Computed values

[DFT (r2SCAN)] Au₃BaAs in I4mm: volume = 23.6 Å³/atom